Computed values

Calculations on monoclinic Ag2NbF8 (space group C2/m) with r2SCAN+rVV10 yield an elastic stiffness C44 of 5.1 GPa, an elastic stiffness C55 of 15.4 GPa, an elastic stiffness C66 of 0.7 GPa, an elastic stiffness C15 of -10.7 GPa, an elastic stiffness C25 of -0.6 GPa and an elastic stiffness C35 of -21.8 GPa.
With r2SCAN+rVV10, we obtain for Cs3US4 (space group Cmmm) a mean Bader effective charge QB of Cs of 0.79 e, a mean Bader effective charge QB of U of 2.18 e and a mean Bader effective charge QB of S of -1.14 e.
Calculations on monoclinic K3Cd2PuO6 (space group C2/m) with HSE06 yield a calculated energy band gap of 2.92 eV.
With r2SCAN+rVV10, we obtain for rhombohedral PbPuCl6 (space group R-3) a formation energy per atom of -1.85 eV/atom.
With r2SCAN, we obtain for PtAg3 (space group P4/mmm) an orbital-resolved DOS at EF for Pt 5d (eV⁻¹ per Pt atom) of 0.44 and an orbital-resolved DOS at EF for Ag 4d (eV⁻¹ per Ag atom) of 0.056.
With r2SCAN with spin–orbit coupling, we obtain for CaMg14ZnO16 (space group P4/mmm) an energy separation of the spin-split valence bands of 0.00 meV, a spin-splitting parameter α of the valence band of 0.00 eV Å, a spin splitting ΔCB of 0.00 meV and a SOC-induced spin-splitting parameter α (conduction band) of 0.00 eV Å.
Calculations on Ti2Pd3Cu (space group P4mm) with r2SCAN yield a Re εr at 633 nm wavelength of 12 and an absorptive part ε2 of the complex permittivity for 633 nm light of 19.
With r2SCAN+U+rVV10 shifted to the HSE06 gap, we obtain for monoclinic MnNBr3 (space group C2/m) a b-axis refractive index at 589 nm of 1.57, a RI at 589 nm (vibration direction 43° from a) of 1.75 and a n(589 nm) at 44° from c of 2.44.
With r2SCAN+U, we obtain for triclinic FrNpF6 (space group P-1) an E_VBM − E_VBM(opposite spin) of 1.95 eV and a CBM offset between the two spin channels of 0.51 eV.
Calculations on SrMgSb2 (space group Pnma) with r2SCAN+rVV10 yield a volume per atom of 29.8 Å³ per atom.
With r2SCAN, we obtain for FeCr2Se4 (space group C2/m) an elastic stiffness C11 of 126 GPa, an elastic stiffness C12 of 49.0 GPa, an elastic stiffness C13 of 28.7 GPa, an elastic stiffness C22 of 135 GPa, an elastic stiffness C23 of 24.8 GPa and an elastic stiffness C33 of 124 GPa.
With HSE06, we obtain for Ag2Hg2US6 (space group C2/m) a calculated direct band gap of 1.20 eV, a calculated Eg^SOC of 0.95 eV and a calculated min. direct gap (incl. SOC) of 0.97 eV.